First-principles data

At the r²SCAN level, an O atom (bonded to 3 In and 1 Ga; 3.31 Å from the defect) at an O vacancy holding one H (charge -1; as H on metal; the missing O was bonded to 2 In and 2 Ga; nearest metals Ga at 1.9 Å, In at 2.1 Å, In at 2.2 Å, Ga at 2.3 Å and Ga at 3.6 Å) in amorphous oxide of In and Ga in the atomic ratio 1:1 (remark: not checked against measurements; a learned potential made the glass; metals trap two of the electrons, and in HSE06 such forms are almost never as stable as charge +1; without the cell's charged background, about 0.2 eV higher per unit of positive charge; with the core hole its sign may differ) shows an initial-state O 1s binding energy relative to the average for oxygen in the defect-free film of 0.17 eV and an O 1s binding energy shift in the initial-state approximation, relative to the same atom without the defect of -0.14 eV.

At the r²SCAN level, an O atom (bonded to 1 Ga and 2 Zn; 3.79 Å from the defect) at an O vacancy holding one H (charge +1; as H on metal; the missing O was bonded to 2 Ga and 1 Zn; nearest metals Ga at 1.7 Å, Ga at 1.7 Å, Zn at 2.6 Å, Ga at 3.5 Å and Zn at 3.5 Å) in amorphous In-Ga-Zn oxide (In:Ga:Zn = 2:3:1) (remark: not checked against measurements; a learned potential made the glass; includes a lasting rearrangement of the glass; without the cell's charged background, about 0.2 eV higher per unit of positive charge; with the core hole its sign may differ) shows an initial-state O 1s binding energy relative to the average for oxygen in the defect-free film of -0.79 eV and an O 1s binding energy shift in the initial-state approximation, relative to the same atom without the defect of -0.31 eV.

According to r²SCAN, an O atom (bonded to 2 In and 1 Ga; 3.06 Å from the defect) at an O vacancy (charge +2; the missing O was bonded to 3 Ga; nearest metals Ga at 1.9 Å, Ga at 1.9 Å, Ga at 2.0 Å, Ga at 3.5 Å and Ga at 3.6 Å) in amorphous In-Ga oxide (In:Ga = 1:5) (remark: not checked against measurements; a learned potential made the glass; without the cell's charged background, about 0.2 eV higher per unit of positive charge; with the core hole its sign may differ) has an initial-state O 1s binding energy relative to the average for oxygen in the defect-free film of -0.32 eV and an O 1s binding energy shift in the initial-state approximation, relative to the same atom without the defect of 0.11 eV.

According to r²SCAN, an O atom (bonded to 1 Ga and 2 Zn; 3.14 Å from the defect) at interstitial H (charge -1; as H on metal; nearest metals Zn at 1.6 Å, Zn at 1.8 Å, Zn at 2.9 Å, In at 3.3 Å and Ga at 3.5 Å) in amorphous In-Ga-Zn oxide (In:Ga:Zn = 1:2:1) (remark: not checked against measurements; a learned potential made the glass; usually not the lowest form at this charge; includes a lasting rearrangement of the glass; without the cell's charged background, about 0.2 eV higher per unit of positive charge; with the core hole its sign may differ) has an initial-state O 1s binding energy relative to the average for oxygen in the defect-free film of -0.30 eV and an O 1s binding energy shift in the initial-state approximation, relative to the same atom without the defect of -0.10 eV.

At the r²SCAN level, an O atom (bonded to 3 Ga; 3.61 Å from the defect) at an O vacancy holding one H (charge +1; as H on metal; the missing O was bonded to 3 Ga; nearest metals Ga at 1.8 Å, Ga at 2.1 Å, Ga at 2.4 Å, Ga at 3.2 Å and Ga at 3.5 Å) in Ga$_2$O$_3$ in the amorphous phase (remark: not checked against measurements; a learned potential made the glass; without the cell's charged background, about 0.2 eV higher per unit of positive charge; with the core hole its sign may differ) shows an initial-state O 1s binding energy relative to the average for oxygen in the defect-free film of 0.56 eV and an O 1s binding energy shift in the initial-state approximation, relative to the same atom without the defect of 0.25 eV.

At the r²SCAN level, an O atom (bonded to 2 In, 1 Ga and 1 Zn; 2.49 Å from the defect) at an O vacancy holding two H (charge 0; as two H on metals; the missing O was bonded to 1 In, 1 Ga and 2 Zn; nearest metals In at 2.1 Å, Zn at 2.1 Å, Zn at 2.1 Å, Ga at 2.5 Å and Zn at 3.4 Å) in amorphous In-Ga-Zn-O (In:Ga:Zn = 1:1:2) (remark: not checked against measurements; a learned potential made the glass; with the core hole its sign may differ) shows an initial-state O 1s binding energy relative to the average for oxygen in the defect-free film of 0.43 eV and an O 1s binding energy shift in the initial-state approximation, relative to the same atom without the defect of 0.28 eV.

At the r²SCAN level, an O atom (bonded to 2 In and 2 Ga; 2.90 Å from the defect) at an O vacancy (charge 0; the missing O was bonded to 3 Ga; nearest metals Ga at 1.5 Å, Ga at 1.5 Å, Ga at 2.4 Å, Ga at 3.0 Å and Ga at 3.0 Å) in amorphous oxide of In and Ga in the atomic ratio 1:2 (remark: not checked against measurements; a learned potential made the glass; with the core hole its sign may differ) shows an initial-state O 1s binding energy relative to the average for oxygen in the defect-free film of 0.51 eV and an O 1s binding energy shift in the initial-state approximation, relative to the same atom without the defect of 0.47 eV.

According to r²SCAN, an O atom (of a hydroxyl; neighbours In at 2.16 Å (which has 5 O), In at 2.21 Å (6 O); H at 0.971 Å; 0.97 Å from the defect) at interstitial H (charge -1; as a hydroxyl; nearest metals In at 2.8 Å, In at 2.9 Å, Ga at 2.9 Å, In at 3.0 Å and In at 3.1 Å) in amorphous oxide of In and Ga in the atomic ratio 2:1 (remark: not checked against measurements; a learned potential made the glass; metals trap two of the electrons, and in HSE06 such forms are almost never as stable as charge +1; includes a lasting rearrangement of the glass; without the cell's charged background, about 0.2 eV higher per unit of positive charge; with the core hole its sign may differ) has an initial-state O 1s binding energy relative to the average for oxygen in the defect-free film of 0.80 eV and an O 1s binding energy shift in the initial-state approximation, relative to the same atom without the defect of 0.92 eV.

According to r²SCAN, an O atom (bonded to 2 In and 1 Ga; 3.10 Å from the defect) at an O vacancy holding one H (charge +1; as H on metal; the missing O was bonded to 4 In; nearest metals In at 2.0 Å, In at 2.0 Å, In at 2.3 Å, In at 3.6 Å and In at 3.6 Å) in amorphous In-Ga-Zn-O (In:Ga:Zn = 5:1:3) (remark: not checked against measurements; a learned potential made the glass; without the cell's charged background, about 0.2 eV higher per unit of positive charge; with the core hole its sign may differ) has an initial-state O 1s binding energy relative to the average for oxygen in the defect-free film of -0.31 eV and an O 1s binding energy shift in the initial-state approximation, relative to the same atom without the defect of 0.13 eV.

At the r²SCAN level, an O atom (neighbours Ga at 1.88 Å (which has 4 O), Ga at 1.91 Å (4 O), Zn at 1.93 Å (3 O); 2.98 Å from the defect) at an O vacancy (charge +2; the missing O was bonded to 2 Ga and 1 Zn; nearest metals Zn at 2.6 Å, Zn at 3.0 Å, Ga at 3.1 Å, Ga at 3.2 Å and Ga at 3.6 Å) in amorphous Ga-Zn oxide (Ga:Zn = 2:1) (remark: not checked against measurements; a learned potential made the glass; without the cell's charged background, about 0.2 eV higher per unit of positive charge; with the core hole its sign may differ) shows an initial-state O 1s binding energy relative to the average for oxygen in the defect-free film of 0.96 eV and an O 1s binding energy shift in the initial-state approximation, relative to the same atom without the defect of 0.69 eV.

According to r²SCAN, an O atom (bonded to 2 Ga and 1 Zn; 3.09 Å from the defect) at an O vacancy holding one H (charge +1; as H on metal; the missing O was bonded to 3 Ga; nearest metals Ga at 1.7 Å, Ga at 1.8 Å, Ga at 2.6 Å, Ga at 3.3 Å and Ga at 3.4 Å) in amorphous Ga-Zn oxide (Ga:Zn = 5:1) (remark: not checked against measurements; a learned potential made the glass; includes a lasting rearrangement of the glass; without the cell's charged background, about 0.2 eV higher per unit of positive charge; with the core hole its sign may differ) has an initial-state O 1s binding energy relative to the average for oxygen in the defect-free film of 0.49 eV and an O 1s binding energy shift in the initial-state approximation, relative to the same atom without the defect of -0.09 eV.

According to r²SCAN, an O atom (bonded to 2 In and 1 Ga; 2.18 Å from the defect) at interstitial H (charge -1; as a hydroxyl; nearest metals Ga at 2.5 Å, In at 2.6 Å, Zn at 2.6 Å, Zn at 3.0 Å and In at 3.1 Å) in amorphous In-Ga-Zn-O (In:Ga:Zn = 3:2:1) (remark: not checked against measurements; a learned potential made the glass; it may ionize in a larger cell; metals trap two of the electrons, and in HSE06 such forms are almost never as stable as charge +1; includes a lasting rearrangement of the glass; without the cell's charged background, about 0.2 eV higher per unit of positive charge; with the core hole its sign may differ) has an initial-state O 1s binding energy relative to the average for oxygen in the defect-free film of 0.09 eV and an O 1s binding energy shift in the initial-state approximation, relative to the same atom without the defect of -0.26 eV.